DFT results

When BiInSb$_2$Se$_6$ in Cm, #8 is calculated with HSEsol, the average electron effective mass is 0.22 m0.